YScRh2Te2 (space group P-4m2), (112) surface; HSE06, as a correction to r2SCAN+rVV10 (remark: about 0.3 eV more on a face of like energy); HSE06 E_vac − E_VBM at the most stable surface: 3.48 eV; E_vac − E_C (HSE06): 2.47 eV
RaSi2O5(100) surface (space group Pnma); HSE06, as a correction to r2SCAN; HSE06 E_vac − E_VBM at the most stable surface: 5.89 eV; E_vac − E_C (HSE06): -0.39 eV
TlAl7P8S32(100) surface (space group I-4); HSE06, as a correction to r2SCAN+rVV10; HSE06 E_vac − E_VBM at the most stable surface: 7.42 eV; E_vac − E_C (HSE06): 4.38 eV
radium strontium titanium oxide (Ra2SrTi2O7) (space group I4/mmm), (001) surface; HSE06, with the vacuum from r2SCAN; HSE06 E_vac − E_VBM at the most stable surface: 3.63 eV; E_vac − E_C (HSE06): 0.20 eV
Ac2MgSiN4(130) surface (space group I-4); HSE06, as a correction to r2SCAN+rVV10 (remark: a learned potential puts a cut that couldn't be used 0.29 J/m² lower; the crystal distorts in a learned potential); HSE06 E_vac − E_VBM at the most stable surface: 2.26 eV; E_vac − E_C (HSE06): -0.75 eV
Cs7SbTe2(101) surface (space group Immm); HSE06, as a correction to r2SCAN+rVV10; HSE06 E_vac − E_VBM at the most stable surface: 1.80 eV; E_vac − E_C (HSE06): 0.81 eV
NaAs4S6Br (space group C2/m), (011) surface; HSE06, as a correction to r2SCAN+rVV10 (remark: a learned potential puts a cut that couldn't be used 0.10 J/m² lower); HSE06 E_vac − E_VBM at the most stable surface: 6.51 eV; E_vac − E_C (HSE06): 4.33 eV
cesium lithium oxide (CsLiO) (space group Pnma), (001) surface; HSE06, as a correction to r2SCAN; HSE06 E_vac − E_VBM at the most stable surface: 2.59 eV; E_vac − E_C (HSE06): -1.11 eV
Li4HgCdSn2S8(001) surface (space group P-4); HSE06, as a correction to r2SCAN+rVV10 (remark: from the mean of two faces 0.9 eV apart; about 1.5 eV more on a face of like energy; a learned potential puts a cut that couldn't be used 0.09 J/m² lower); HSE06 E_vac − E_VBM at the most stable surface: 5.87 eV; E_vac − E_C (HSE06): 2.88 eV
KBaPtBi (space group Ama2), (110) surface; HSE06, as a correction to r2SCAN+rVV10 (remark: a learned potential puts a cut that couldn't be used 0.22 J/m² lower; the crystal distorts in a learned potential); HSE06 E_vac − E_VBM at the most stable surface: 2.87 eV; E_vac − E_C (HSE06): 2.05 eV
In3P3Se4S8(001) surface (space group C2); HSE06, as a correction to r2SCAN+rVV10; HSE06 E_vac − E_VBM at the most stable surface: 6.99 eV; E_vac − E_C (HSE06): 4.06 eV
ordered Mg0.8Cd0.2Te(10-10) surface (space group P3m1); HSE06, as a correction to r2SCAN+rVV10; HSE06 E_vac − E_VBM at the most stable surface: 6.06 eV; E_vac − E_C (HSE06): 3.56 eV